orthorhombic GaAlN2 (space group Pmc2_1) / DFT-PBEsol / electron effective mass: 0.25 m0